Simulation summary

r2SCAN+rVV10//rev-vdW-DF2 gives the reaction CH3C(CH)NCCH* → CH3C(C)NCCH* + H* on Co/Si-terminated CoSi(100) (remark: not checked against measurements; the slab's lower magnetic state isn't used) a ΔrE for separately adsorbed species of 0.51 eV.
r2SCAN+rVV10//rev-vdW-DF2 predicts that the H-transfer step from adsorbed AlH3F to the W(110) surface, AlH3F* → AlH2F* + H* (remark: the same calculation in rev-vdW-DF2 missed its lab check) has an activation energy (Ea) relative to the adsorbed reactant state of 0.04 eV.
PBEsol predicts that Zn at a substitutional site in Ir (remark: this method missed its lab check) has a change in defect formation energy at -1.5% volumetric strain under hydrostatic deformation of -26 meV, a change in defect formation energy at +1.5% volumetric strain under hydrostatic deformation of 17 meV, a formation energy relative to the unstrained crystal at -2% biaxial strain in the (111) plane of -94 meV, a formation energy relative to the unstrained crystal at +2% biaxial strain in the (111) plane of -3 meV, a ΔEf at -1% strain under uniaxial stress along [100] of -11 meV and a ΔEf at +1% strain under uniaxial stress along [100] of 2 meV.
rev-vdW-DF2 gives the reaction SiCH3* → CH3* + Si* on Si-terminated IrSi(011) (axes b < a < c) (remark: this method missed its lab check) an activation energy (Ea) relative to the adsorbed reactant state of 1.19 eV.
r2SCAN gives H_i in amorphous InGaZnO4 with a low mass density of 5.53 g/cm³ (O–(2 In, 1 Ga) sites, mean value) (remark: a learned potential made the glass; not checked against measurements) an energy relative to the average O site, charge +1 of -0.02 eV.
r2SCAN ΔSCF on r2SCAN+rVV10 geometries predicts that a B atom (bonded to 3 Cl, and to 3 Cu of the surface) of intact adsorbed BCl3 on adsorbate-free Cu(111) (at a coverage of 1.14/nm²) (remark: not checked against measurements) has a B 1s binding energy shift relative to B bonded to 3 Cl in gas-phase BCl3, with the work function of the adsorbate-free surface added of -3.69 eV, an initial-state B 1s CLS vs B bonded to 3 Cl in BCl3(g), after adding Φ of the adsorbate-free surface of -0.20 eV and a screening contribution to the B 1s binding energy shift with respect to B bound to 3 Cl in gaseous BCl3, with the work function of the adsorbate-free surface added of -3.49 eV.
HSE06 gives Ge on In's site next to interstitial F in bixbyite In2O3 [Ia-3] (charge +1, spin 1/2, on the In site with 6 O at a mean 2.18 Å, about C1 symmetry, nucleus: F with 2 In at 2.10 to 2.14 Å and 1 O at 2.34 Å, part of the defect, 2.34 Å from the atom with the most spin) (remark: a lower, rearranged state exists; in a test radical the isotropic part was over 25% off the all-electron value) an isotropic ¹⁹F hyperfine coupling constant of 83.0 MHz and an anisotropic ¹⁹F hyperfine constant b (A∥ = a + 2b) of 99.4 MHz.
rev-vdW-DF2 predicts that the reaction P2* → 2 P* on Si-terminated C54-TiSi2(111) (remark: not checked against measurements) has a ΔrE for separately adsorbed species of -0.16 eV.
r2SCAN+rVV10 gives an isolated slab with 8 metal-atom layers built from bulk P21/c HfO2 in the (-101) orientation (clean surface, 2×1 supercell) (remark: this method missed its lab check) a cation interlayer relaxation Δd_1,2 vs. bulk (counted from the surface inward, top and bottom averaged) of -9.3 %, a cation interlayer relaxation Δd_2,3 vs. bulk (counted from the surface inward, top and bottom averaged) of -0.9 %, a cation interlayer relaxation Δd_3,4 vs. bulk (counted from the surface inward, top and bottom averaged) of 0.8 % and a cation interlayer relaxation Δd_4,5 vs. bulk (counted from the surface inward, top and bottom averaged) of -1.3 %.
r2SCAN predicts that an In atom (bonded to 6 O at 2.11 to 2.26 Å) in amorphous indium gallium zinc oxide with an atomic ratio of In:Ga:Zn = 4:2:3 (defect-free, melt-quenched sample 2) (remark: such values missed their lab check, which had only other elements; a learned potential made the glass) has a C_Q(¹¹⁵In) of -160 MHz and an electric-field-gradient (EFG) asymmetry η of 0.60.
r2SCAN+rVV10 gives MoCl5 adsorbed on AlN(0001) surface terminated by NH2 on three quarters of the top Al and by NH3 on the remaining quarter (1.00 nm² supercell) (remark: includes a surface proton's move; the polar slab has an unscreened field) an adsorption-induced dipole moment per cell, positive if its positive end points away from the surface of -2.13 e Å, a zero-point energy correction to the adsorption energy of 0.12 eV and an entropy of adsorption in the harmonic approximation at 250 °C and 1 bar of -222 J/(mol K).
r2SCAN+rVV10 gives wurtzite GaN with La on 8.33% of the cation sites ((0001) film at -1% biaxial strain, one quasi-random Ga44La4N48 cell, lowest unconstrained path found for polarization reversal in 48 formula units) a volume per cation site (TS) of 24.27 Å³, a c/a (TS) of 1.686 and a calculated band-gap energy (at the transition state) of 1.84 eV.
r2SCAN predicts that Pt at the Σ9 (114)[1-10] symmetric tilt grain boundary in bcc Mo (substituting on the most open Mo site, one solute atom per 0.84 nm²) (remark: this method missed its lab check) has a segregation energy relative to a substitutional site in bulk Mo (negative = favorable segregation) of -0.91 eV.
PBE0-D3(BJ)/SMD//B3LYP-D4 predicts that the aqueous cleavage of the Si-O bond of SiF2-O in the ring SiF2O(SiH2O)3 (a cluster model of SiO2) by HF with H3O⁺ (3 additional explicit water molecules, 1 M preassociated etchant, associative pathway) (remark: this method missed its lab check; the change with temperature is unreliable) has a per-bond log10 TST rate (rate in s⁻¹) for 1 M preassociated etchant at T = 80 °C of 2.3.
HSE06 (partly with r2SCAN force constants) + T-matrix and Boltzmann transport predicts that Ga on the C site in 4H-SiC [P63mc] (polytype 4H, site C_h, q = -1, N_def = 1E20 cm^-3, carrier scattering excluded) (remark: the same calculation in r2SCAN missed its lab check on dopants that give free carriers; the defect's scattering is probably a little low) has an in-plane (⊥ c) lattice thermal conductivity at room temperature of 187 W m⁻¹ K⁻¹ and a lattice thermal conductivity along the c axis at room temperature of 168 W m⁻¹ K⁻¹.
r2SCAN+rVV10//rev-vdW-DF2 gives atomic hydrogen adsorbed on ruthenium (0001) with oxygen preadsorbed at 10.1 atoms/nm² (surface cell area 1.59 nm²) (remark: the same calculation in rev-vdW-DF2 missed its lab check on clean surfaces) a H2(g)-referenced formation energy of -0.50 eV.
vdW-DF2 gives SiH(NMe2)3 adsorbed on TiN(111), with a full layer of O in the places of the next N (coverage 1.08 per nm², reacted: its Si on 1 O, rearranged, and in the adsorbate 1 Si-H bond opened and 1 N-H bond formed) (remark: not checked against measurements; an idealized termination; other products may be lower) a reactive adsorption energy from the gas (negative if exothermic) of -1.34 eV.
transition-state theory on ωB97M-V gives the gas-phase reaction In(NEtMe)3 + H2S → In(NEtMe)2(SH) + HNEtMe (remark: not checked against measurements; the reactants first form a complex; the barrier from the reactants' complex may be much higher) a log10 of the pseudo-first-order rate coefficient (s⁻¹) at 200 °C under 100 Pa of the co-reactant of 4.6, a log10 of the pseudo-first-order rate coefficient (s⁻¹) at 300 °C under 100 Pa of the co-reactant of 4.0 and a log10 of the pseudo-first-order rate coefficient (s⁻¹) at 400 °C under 100 Pa of the co-reactant of 3.7.
rev-vdW-DF2 gives the reaction cyclo[C(CH3)(Si)CHCHCHCH]* → (MeCp)* + Si* on Si-terminated PtSi(011) (axes b < a < c) (remark: not checked against measurements) a ΔrE for separately adsorbed species of 0.09 eV.
r2SCAN+rVV10 gives the P21/c monoclinic phase of HfO2 with Ti dopants occupying 12.5% of cation sites (polar-phase (001) in-plane lattice, ε∥ = 0%, this phase in its lowest-energy epitaxial orientation, single quasirandom Hf28Ti4O64 supercell) a mean Born charge of titanium of 5.10 e, a mean Born charge of hafnium of 5.19 e and a mean Born charge of oxygen of -2.59 e.
ωB97M-V//PBE0-D3(BJ) gives the gas-phase reaction Cd(OH)2 → Cd(OH) + OH (remark: not checked against measurements) a bond dissociation enthalpy (BDE) at 298 K of 344.8 kJ mol⁻¹, a reaction free energy at 298 K and 1 bar of 302 kJ mol⁻¹, a reaction free energy at 500 K and 1 bar of 273 kJ mol⁻¹ and a reaction free energy at 700 K and 1 bar of 244 kJ mol⁻¹.
r2SCAN gives an O atom (bonded to 2 In, 1 Ga and 1 Zn at 1.99 to 2.15 Å) in amorphous indium gallium zinc oxide with an atomic ratio of In:Ga:Zn = 2:1:1 (defect-free, melt-quenched sample 1) (remark: such values missed their lab check; a learned potential made the glass) a C_Q(¹⁷O) of 0.53 MHz and an electric-field-gradient (EFG) asymmetry η of 0.87.
rev-vdW-DF2//r2SCAN+rVV10 predicts that the etch step *NbOCl2 + *Cl → NbOCl3(g) (the Nb is an adatom, and takes Cl from the terrace) on (110) surface of niobium carrying 0.8 Cl per nm² on the terrace (1.23 nm² surface cell) (remark: not checked against measurements; a higher saddle may lie on the way) has a forward activation energy of 0.51 eV, a reverse activation barrier relative to the adsorbed products of 0.20 eV and a max_(i<j) (Ej − Ei) along the reaction path, including desorption of 5.04 eV.
r2SCAN+rVV10 predicts that one Kr atom in Si3N4 with an amorphous structure (guest at the transition state, in the ring of 5 Si and 5 N forming one cell's bottleneck, centered 1.85 Å from the nearest atom of the guest-free glass, with a closest Kr–Si contact of 2.23 Å) (remark: a learned potential made the glass; bonds of the glass change; a lower path may be missing) has a Bader atomic charge Q(Kr) of -0.14 e, a displacement of the most displaced atom of the amorphous host of 0.64 Å and a strain energy of the glass network of 4.07 eV.
ωB97X-D3(BJ) gives gaseous SiH3(OCH2CF3)⁻ (doublet, anion of: (2,2,2-trifluoroethoxy)silane) (remark: the ion is at best metastable) a Hirshfeld atomic charge of Si of -0.06 e, a minimum q_Hirshfeld among terminal H ligands of the central Si atom of -0.18 e, a max. Hirshfeld charge per terminal H on central Si of -0.13 e, a Hirshfeld charge on the 2,2,2-trifluoroethoxo ligand of -0.49 e, an unpaired spin population on silicon from Hirshfeld analysis of 0.65 and a minimum Hirshfeld spin population on a terminal H atom bonded to the central Si of 0.01.
PBEsol with a finer k-mesh on r2SCAN+rVV10 geometries gives a shorted MIM structure with iridium-terminated IrAl(001) plates and a (001)-oriented P4mm BaTiO3 insulator (16 cation planes thick, ending in TiO2 below and BaO above, CsCl-type IrAl strained to fit the film, abrupt single-domain model, polarized toward the top interface) (remark: the same calculation in HSE06 missed its lab check; the electrode is strained by up to 6.2%; a band edge may be pinned at the Fermi level) an n-type SBH (polarization away from the interface) of 0.26 eV, an electron Schottky barrier height with polarization pointing toward the interface of 0.63 eV, a p-type Schottky barrier with polarisation pointing away from the interface of 1.57 eV and an EF − EV at the interface that the polarisation points towards of 1.21 eV.
r2SCAN gives Ti-doped InGaZnO4 (R3m, 25% of Zn sites substituted, 3.1×10²¹ cm⁻³) (crystalline, separate Ga and Zn layers, periodic dopants (q = 0), undoped r2SCAN cell, w/o SOC) (remark: the same calculation in HSE06 missed its lab check; dopant states pin the Fermi level, so the carrier count is an estimate) an optical bandgap increase with EF raised rigidly in the undoped host bands to give the same electron count of 1.844 eV, an electron optical mass (pristine host, rigid-band model, same carrier concentration) of 0.632 m_0 and a rigid-band unscreened plasma energy of the pristine host at equal electron density of 2.38 eV.
PBEsol predicts that monoclinic P21/c ZrO2 with 3.12% cation-site Ca doping and 1.56% of O sites vacant for charge compensation (polar-phase (001) in-plane lattice, ε∥ = 0%, this phase in its lowest-energy epitaxial orientation, single quasirandom Zr31CaO63 supercell) (remark: not checked against measurements) has a min(apc, bpc, cpc) of 5.055 Å, an intermediate pseudocubic lattice constant of 5.259 Å and a maximum pseudocubic lattice parameter of 5.298 Å.
r2SCAN-D4/SMD//B3LYP-D4 gives the aqueous cleavage of the Si-Si bond of SiH(OH)2-SiH3 (a cluster model of silicon) by HF (3 further explicit waters, etchant at 1 mol/L, associative path) (remark: this method missed its lab check) a reactant-complex free energy at 25 °C, referenced to the free reactants of 14.3 kJ mol⁻¹, a relative Gibbs energy of TS1 (Si-F bond forming and H transfer, 25 °C, separated reactants taken as zero) of 46.4 kJ mol⁻¹, a Gibbs energy of the addition intermediate at 25 °C measured from the isolated reactants of 39.8 kJ mol⁻¹, a second transition-state free energy at 25 °C for silicon–silicon bond cleavage with 3 hydrogen transfers, referenced to infinitely separated reactants of 64.4 kJ mol⁻¹ and a G(product complex) − G(separated reactants) at 25 °C of -114.2 kJ mol⁻¹.
ωB97M-V//ωB97X-D3(BJ) gives the (CH3)2CHNHCH(CH2)CH3⁺ (rearranged) + H dissociation channel of gas-phase HNiPr2⁺ (parent molecule: diisopropylamine) (remark: not checked against measurements) a 0 K dissociation energy of 0.82 eV.
one-shot HSE06 on r2SCAN+rVV10 orbitals and geometries gives a (0001) slab in vacuum with 6 cation layers cleaved from bulk wurtzite GaN (space group P6_3mc) (2×2 cell (35 Å²), adsorbed ion pairs at 3 per cell, Cl⁻ on the positive face, H⁺ on the negative face) (remark: not checked against measurements; sensitive to the arrangement of H; the k-mesh can miss a band edge) an ionization energy at the positive polar face of 8.50 eV, an IP on the negative side of the polarization of 4.80 eV, an EA (positive polar face) of 5.27 eV, an Eea (negatively polarised face) of 1.57 eV and a calculated band-gap energy (counting any surface states) of 3.24 eV.
LC-ωPBE-D3(BJ)/SMD//B3LYP-D4 predicts that Ta–O bond cleavage in TaO(OH)2-OTaO(OH)2 (a cluster model of Ta2O5) by HBr in aqueous solution (pathway with the new ligand coordinating to the metal first, 3 additional explicit waters, preformed etchant complex at 1 mol/L) (remark: this method missed its lab check; includes the metal's uptake of water; the metal may hold too few waters; forms with a further bridge, which can be much lower, were left out) has a reactant-complex free energy at 25 °C, referenced to the free reactants of -88.6 kJ mol⁻¹, a free energy of the Ta–Br bond-forming transition state TS1 relative to the isolated reactants at 25 °C of -43.8 kJ mol⁻¹, a relative free energy of the pre-cleavage intermediate carrying a new non-aqua ligand on the metal (25 °C, sum of isolated reactants set to zero) of -77.4 kJ mol⁻¹, a G(TS2) − G(separated reactants) for the Ta–O bond-breaking step at 25 °C of -40.8 kJ mol⁻¹ and a G(product complex) − G(separated reactants) at 25 °C of -54.7 kJ mol⁻¹.